DFT results

* tetragonal BLiSe2 in #122: DFT (PBEsol) (remark: without LO-TO splitting) maximum zone-center phonon frequency (no LO-TO splitting) 616 cm^-1
* orthorhombic PtTa in #51: optB88-vdW (remark: without LO-TO splitting) maximum zone-center phonon frequency (no LO-TO splitting) 173 cm^-1
* tetragonal FeSiZr in #129: MACE-MPA-0 (machine-learned potential) (remark: doubtful: it relaxed to a cell whose proportions differ from the given one's by over 8%; without LO-TO splitting) maximum zone-center phonon frequency (no LO-TO splitting) 360 cm^-1
* monoclinic AlLu4NO8Si in #14: hybrid DFT (HSE06) (remark: without LO-TO splitting) maximum zone-center phonon frequency (no LO-TO splitting) 1062 cm^-1